Simulation summary

Task: estimate the LDA result for trigonal ordered Zr0.5Ti0.5Se1.5Te0.5 (space group P3m1) (remark: doubtful).
Answer: density of states within about 0.4 eV of the Fermi energy 0.307 states/eV per atom

Q: What does HISS give for VOBr2 (space group Immm)?
A: The highest spin moment of any atom is 0.900 Bohr magnetons.